Ca15HgO16 in Im-3m
functional: DFT-r2SCAN
volume per atom: 14 A^3/atom

Li2CdGeO4 in I-42m
functional: DFT-r2SCAN
modulus of rigidity (G): 36 GPa
tensile modulus: 94 GPa